Simulation summary

crystal & symmetry & system & functional & remark & result \\
\hline
beta-Si3N4 & P63/m & Ag on Si's site, charge -1, spin 1, about Cs symmetry, nucleus: N with 2 Si at 1.69 Å and 1 Ag at 2.03 Å, 2.03 Å from the atom with the most spin & r2SCAN on HSE06 geometries & in a test radical the isotropic part was over 25% off the all-electron value & ¹⁴N Fermi contact hyperfine constant 25.5 MHz; axial part b of the ¹⁴N hyperfine interaction (A∥ = a$_{iso}$ + 2b) 6.86 MHz \\
o-HfO$_{2}$ & Pca2$_{1}$ & Zr replacing Hf paired with Ti replacing Hf, charge -1, spin 1/2, about C1 symmetry, nucleus: O with 2 Hf at 2.01 to 2.10 Å and 1 Ti at 2.11 Å, 2.11 Å from the atom with the most spin & r2SCAN on HSE06 geometries & the electron may be partly the host's own & ¹⁷O NQCC 1.68 MHz; Voronoi spin population of the atom 0.011 electrons \\
wurtzite GaN & - & Pt replacing Ga, charge +2, spin 1/2, about Cs symmetry, nucleus: Ga with 4 N at 1.92 to 2.01 Å, 3.21 Å from the atom with the most spin, mean of 4 alike & r2SCAN on HSE06 geometries & - & e²qQ/h for ⁶⁹Ga 24.9 MHz; Voronoi spin population of the atom -0.001 electrons \\
alpha-quartz SiO2 & P3221 & C on O's site next to interstitial K, in its lowest form at each charge & HSE & not checked against measurements & acceptor ionization energy (0/−1) 4.17 eV; pressure dependence of the (0/-1) level above E$_{V}$, d(E$_{T}$ − E$_{V}$)/dP -2 meV/GPa; pressure coefficient of the energy separation from the (0/-1) level up to the CBM 107 meV/GPa \\
monoclinic ZrO2 & P21/c & N on O's site next to Y on Zr's site, in its lowest form at each charge & DD-r2SCAN & the supercell may bias an open shell's anisotropy; not checked against measurements & minimum eigenvalue of the elastic dipole tensor P(q = +1), electron chemical potential at the VBM (positive for a defect that expands the host) 7.6 eV; P$_{2}$ (principal elastic dipole components ordered P$_{1}$ ≤ P$_{2}$ ≤ P$_{3}$, positive = expansive), q = +1, E$_{F}$ = E$_{VBM}$ 12.1 eV; highest elastic dipole principal value for the defect with charge +1, Fermi level at the top of the valence band (expansion positive) 17.6 eV \\
amorphous Al$_{2}$O$_{3}$ with 7.2 OH groups/nm² & - & F atom (in a molecule with no bond to the surface; bonded to C; F-C 1.35 Å; one of 2 alike) of intact adsorbed hexafluorobutadiene, surface coverage 0.90 nm⁻² & r2SCAN ΔSCF on r2SCAN+rVV10 geometries & not checked against measurements; one small patch, and a learned potential made the glass; the surface is metastable, as it has a lower form & core-level F 1s binding-energy shift relative to F bonded to C in gaseous C$_{4}$F$_{6}$, F-C 1.35 Å -1.26 eV; initial-state part of the F 1s shift (relative to F bonded to C in gaseous C4F6, F-C 1.35 Å) -0.41 eV; final-state (screening) part of the F 1s shift (relative to F bonded to C in gaseous C4F6, F-C 1.35 Å) -0.85 eV \\
NH$_{2}$(ads) on Ir(111) precovered with cyclopentadienyl (Cp) groups at 1.2 per nm² & - & 1.61 nm² surface supercell & r2SCAN+rVV10//rev-vdW-DF2 & the same calculation in rev-vdW-DF2 missed its lab check on clean surfaces & reaction energy of formation from gaseous NH$_{3}$ and gaseous H$_{2}$ -0.42 eV \\
uncovered (110) face of tungsten & - & C atom (bonded to H and 2 C, and to W of the surface; one of 2 alike) of intact adsorbed Pt(MeCp)Me3, surface coverage 0.88 nm⁻² & r2SCAN+rVV10 & partly dissociated, with a bond stretched by over 18%; at best metastable, as a reacted form is lower & r(C-H) 1.09 angstrom; lower end of the C–C bond-length range 1.46 angstrom; longest C–C bond 1.51 angstrom; adsorbate–surface C–W bond length 2.25 angstrom; vertical distance above the highest heavy atom of the adsorbate-free surface 2.2 angstrom \\
Mo & Im$\bar{3}$m & Ni randomly substituted for Mo, 3.0 defects per 100 lattice sites & GGA-PBEsol & - & typical Ni–Ni nearest-neighbor distance 5.29 angstrom; typical d$_{NN}$(Ni→Mo) 2.68 angstrom; typical Mo–Mo nearest-neighbor distance 2.68 angstrom \\
hydroxyl-covered wurtzite-type ZnO(0001) bearing 5.6 bridge-bonded OH groups per square nanometer & - & Hf atom (bonded to 3 N and C, and to 2 O of the surface) of intact adsorbed HfCp(NMe2)3, surface coverage 0.92 nm⁻² & r2SCAN on r2SCAN+rVV10 geometries & the slab has an unscreened polarization field; partly dissociated, with a bond stretched by over 18%; a bond of the surface opens & net Bader charge of the hafnium atom in the ground state 2.48 e; Bader charge on Hf in the core-hole state, including the charge of the hole 2.47 e; adsorbate's uptake of Bader electrons in response to core ionisation (overstates the charge transfer) 0.27 \\
amorphous InGaZnO4 with 6.9 OH per nm² & - & band of the bend of OH bonded to Ga and Hf (the lower in wavenumber of 2 such; one mode per cell) at the reacting site after the step O-HfCl3* + H2O → O-HfCl2(OH)* + HCl (earlier: HfCl4 binds at O-H and loses Cl as HCl), 1.2 nm² cell & r2SCAN+rVV10 & such values missed their lab check in r2SCAN+rVV10; one small patch, and a learned potential made the glass; other bonds also changed, which the equation doesn't show; the product may have lower forms & harmonic normal-mode frequency 695 cm^-1; ω$_{harm}$ (D in place of H) 509 cm^-1 \\
H-saturated Si(100)-2×1 (two H per dimer, one on each Si) & - & reaction Si-H* + Ta(NMe2)5 → Si-NMe2* + TaH(NMe2)4 (ligand's swap with surface hydrogen), 1.18 nm² surface cell & HSE06-D3(BJ)//r2SCAN+rVV10 with a ωB97M-V cluster correction & not checked against measurements & reactant adsorption energy (negative if bound) -0.93 eV; E(separated products) − E(separated reactants) 0.00 eV; pre-desorption reaction energy E$_{rxn}$ (vs. separated reactants) -0.13 eV; desorption energy of the gas-phase product 0.13 eV \\